{"compound": "MnAl2O4 spinel", "system": "temperature: 300, grain: 20", "method": "r²SCAN+U", "Γ_4ph/Γ_total of heat-carrying phonons at 300 K (r2SCAN+U, BTE) [%]": 2.8, "Λ50 (r2SCAN+U phonon BTE, 300 K) [nm]": 58.1}
{"compound": "NiGe(BO3)2", "space_group": "R-3, no. 148", "system": "temperature: 300", "method": "r²SCAN+U", "Γ_4ph/Γ_total of heat-carrying phonons at 300 K (r2SCAN+U, BTE) [%]": 3.0, "Λ50 (r2SCAN+U phonon BTE, 300 K) [nm]": 55.7}
{"compound": "Ca5MnCl12", "space_group": "C2/m", "method": "r²SCAN+U+rVV10", "Γ_4ph/Γ_total of heat-carrying phonons at 300 K (r2SCAN+U, BTE) [%]": 18.0, "Λ50 (r2SCAN+U phonon BTE, 300 K) [nm]": 10.9}
{"compound": "Mn4B6O13", "space_group": "I-43m", "system": "temperature: 300, grain: 20", "method": "r²SCAN+U", "Γ_4ph/Γ_total of heat-carrying phonons at 300 K (r2SCAN+U, BTE) [%]": 5.0, "Λ50 (r2SCAN+U phonon BTE, 300 K) [nm]": 135.4}
{"compound": "NbV3O4(PO4)4", "space_group": "Pm, no. 6", "method": "r²SCAN+U", "Γ_4ph/Γ_total of heat-carrying phonons at 300 K (r2SCAN+U, BTE) [%]": 14.8}
{"compound": "CoAl(BO3)2", "space_group": "P2/c, no. 13", "method": "r²SCAN+U", "Γ_4ph/Γ_total of heat-carrying phonons at 300 K (r2SCAN+U, BTE) [%]": 1.8}
{"compound": "CrMoSiO6", "space_group": "P42nm, no. 102", "system": "temperature: 300", "method": "r²SCAN+U", "Γ_4ph/Γ_total of heat-carrying phonons at 300 K (r2SCAN+U, BTE) [%]": 1.8, "Λ50 (r2SCAN+U phonon BTE, 300 K) [nm]": 119.3, "increase in κL for isotopically pure versus natural material at 300 K in r2SCAN+U [%]": 3.9}
{"compound": "Na5NiO4", "space_group": "Pbca", "system": "temperature: 300", "method": "r²SCAN+U", "Γ_4ph/Γ_total of heat-carrying phonons at 300 K (r2SCAN+U, BTE) [%]": 8.0, "Λ50 (r2SCAN+U phonon BTE, 300 K) [nm]": 18.9}
{"compound": "Cu2Zn3(AsO4)3", "space_group": "C2/c, no. 15", "system": "temperature: 300", "method": "r²SCAN+U", "Γ_4ph/Γ_total of heat-carrying phonons at 300 K (r2SCAN+U, BTE) [%]": 11.1, "Λ50 (r2SCAN+U phonon BTE, 300 K) [nm]": 11.3}
{"compound": "MgVO2", "space_group": "P4/mmm, no. 123", "system": "temperature: 300", "method": "r²SCAN+U", "Γ_4ph/Γ_total of heat-carrying phonons at 300 K (r2SCAN+U, BTE) [%]": 9.8, "Λ50 (r2SCAN+U phonon BTE, 300 K) [nm]": 39.1}
{"compound": "AlWOF5", "space_group": "I4/m, no. 87", "system": "temperature: 300", "method": "r²SCAN+U", "Γ_4ph/Γ_total of heat-carrying phonons at 300 K (r2SCAN+U, BTE) [%]": 9.8, "Λ50 (r2SCAN+U phonon BTE, 300 K) [nm]": 14.3}
{"compound": "Mg3Ni2Mn3O8", "space_group": "R-3m", "system": "temperature: 300", "method": "r²SCAN+U", "Γ_4ph/Γ_total of heat-carrying phonons at 300 K (r2SCAN+U, BTE) [%]": 5.7, "Λ50 (r2SCAN+U phonon BTE, 300 K) [nm]": 56.3}
{"compound": "MgNiO2", "space_group": "R-3m, no. 166", "system": "temperature: 300", "method": "r²SCAN+U", "Γ_4ph/Γ_total of heat-carrying phonons at 300 K (r2SCAN+U, BTE) [%]": 6.0, "Λ50 (r2SCAN+U phonon BTE, 300 K) [nm]": 43.9}
{"compound": "Mg4MnO5", "space_group": "I4/m, no. 87", "system": "temperature: 300", "method": "r²SCAN+U", "Γ_4ph/Γ_total of heat-carrying phonons at 300 K (r2SCAN+U, BTE) [%]": 6.0, "Λ50 (r2SCAN+U phonon BTE, 300 K) [nm]": 84.1}
{"compound": "Zn3MnO4", "space_group": "Pmn21, no. 31", "system": "temperature: 300", "method": "r²SCAN+U", "Γ_4ph/Γ_total of heat-carrying phonons at 300 K (r2SCAN+U, BTE) [%]": 13.4, "Λ50 (r2SCAN+U phonon BTE, 300 K) [nm]": 76.8, "increase in κL for isotopically pure versus natural material at 300 K in r2SCAN+U [%]": 6.3}
{"compound": "Lu2Bi2Ti3O12", "space_group": "P21/c, no. 14", "system": "temperature: 300", "method": "r²SCAN+U", "Γ_4ph/Γ_total of heat-carrying phonons at 300 K (r2SCAN+U, BTE) [%]": 12.0, "Λ50 (r2SCAN+U phonon BTE, 300 K) [nm]": 9.3}
{"compound": "MgCoMnF6", "space_group": "P42nm, no. 102", "system": "temperature: 300", "method": "r²SCAN+U", "Γ_4ph/Γ_total of heat-carrying phonons at 300 K (r2SCAN+U, BTE) [%]": 10.7, "Λ50 (r2SCAN+U phonon BTE, 300 K) [nm]": 21.5}
{"compound": "CrV(BO3)2", "space_group": "R-3, no. 148", "system": "temperature: 300", "method": "r²SCAN+U", "Γ_4ph/Γ_total of heat-carrying phonons at 300 K (r2SCAN+U, BTE) [%]": 2.6, "Λ50 (r2SCAN+U phonon BTE, 300 K) [nm]": 60.0}
{"compound": "CuPtO2", "space_group": "I-4m2, no. 119", "system": "temperature: 300, grain: 50", "method": "r²SCAN+U", "Γ_4ph/Γ_total of heat-carrying phonons at 300 K (r2SCAN+U, BTE) [%]": 6.9, "Λ50 (r2SCAN+U phonon BTE, 300 K) [nm]": 263.6, "fraction of bulk lattice thermal conductivity retained at a grain size of 50 nm (300 K, r2SCAN+U) [%]": 25}
{"compound": "AgPb2Mg2V3O12", "space_group": "I41/acd, no. 142", "system": "temperature: 300", "method": "r²SCAN+U", "Γ_4ph/Γ_total of heat-carrying phonons at 300 K (r2SCAN+U, BTE) [%]": 16.4, "Λ50 (r2SCAN+U phonon BTE, 300 K) [nm]": 2.7}
{"compound": "MoO2F", "space_group": "P63/m", "system": "temperature: 300", "method": "r²SCAN+U", "Γ_4ph/Γ_total of heat-carrying phonons at 300 K (r2SCAN+U, BTE) [%]": 21.1, "Λ50 (r2SCAN+U phonon BTE, 300 K) [nm]": 31.8}
{"compound": "Na2Ni5O10", "space_group": "C2/m, no. 12", "system": "temperature: 300", "method": "r²SCAN+U", "Γ_4ph/Γ_total of heat-carrying phonons at 300 K (r2SCAN+U, BTE) [%]": 5.8, "Λ50 (r2SCAN+U phonon BTE, 300 K) [nm]": 25.1}
{"compound": "Pt2TiO6", "space_group": "Pnnm, no. 58", "method": "r²SCAN+U", "Γ_4ph/Γ_total of heat-carrying phonons at 300 K (r2SCAN+U, BTE) [%]": 5.8, "κ_lat/α_linear (300 K, r2SCAN+U) [MW/m]": 4.24}
{"compound": "V3(BO3)2", "space_group": "Pnnm, no. 58", "system": "temperature: 300", "method": "r²SCAN+U", "Γ_4ph/Γ_total of heat-carrying phonons at 300 K (r2SCAN+U, BTE) [%]": 4.1, "Λ50 (r2SCAN+U phonon BTE, 300 K) [nm]": 67.9}
{"compound": "CuBe4CoO6", "space_group": "R-3m, no. 166", "method": "r²SCAN+U", "Γ_4ph/Γ_total of heat-carrying phonons at 300 K (r2SCAN+U, BTE) [%]": 4.7}
{"compound": "LuTaV2O6", "space_group": "R3, no. 146", "system": "temperature: 300", "method": "r²SCAN+U", "Γ_4ph/Γ_total of heat-carrying phonons at 300 K (r2SCAN+U, BTE) [%]": 3.0, "Λ50 (r2SCAN+U phonon BTE, 300 K) [nm]": 103.9}
{"compound": "Cr2O3", "space_group": "Immm", "system": "temperature: 300, grain: 20", "method": "r²SCAN+U", "Γ_4ph/Γ_total of heat-carrying phonons at 300 K (r2SCAN+U, BTE) [%]": 3.4, "Λ50 (r2SCAN+U phonon BTE, 300 K) [nm]": 110.6}
{"compound": "SmBiV2W2O12", "space_group": "P21, no. 4", "system": "temperature: 300", "method": "r²SCAN+U", "Γ_4ph/Γ_total of heat-carrying phonons at 300 K (r2SCAN+U, BTE) [%]": 9.4, "Λ50 (r2SCAN+U phonon BTE, 300 K) [nm]": 32.4}
{"compound": "ScCm7Mo6O30", "space_group": "R-3, no. 148", "system": "temperature: 300", "method": "r²SCAN+U", "Γ_4ph/Γ_total of heat-carrying phonons at 300 K (r2SCAN+U, BTE) [%]": 16.2, "Λ50 (r2SCAN+U phonon BTE, 300 K) [nm]": 8.7}
{"compound": "Mg4VO5", "space_group": "R-3m", "system": "temperature: 300", "method": "r²SCAN+U", "Γ_4ph/Γ_total of heat-carrying phonons at 300 K (r2SCAN+U, BTE) [%]": 7.7, "Λ50 (r2SCAN+U phonon BTE, 300 K) [nm]": 23.8}
{"compound": "MgFeV4O12", "space_group": "C2/c, no. 15", "system": "temperature: 300", "method": "r²SCAN+U", "Γ_4ph/Γ_total of heat-carrying phonons at 300 K (r2SCAN+U, BTE) [%]": 36.0, "Λ50 (r2SCAN+U phonon BTE, 300 K) [nm]": 4.8}
{"compound": "Nd2CuSbO7", "space_group": "Imma, no. 74", "system": "temperature: 300", "method": "r²SCAN+U", "Γ_4ph/Γ_total of heat-carrying phonons at 300 K (r2SCAN+U, BTE) [%]": 18.0, "Λ50 (r2SCAN+U phonon BTE, 300 K) [nm]": 29.4}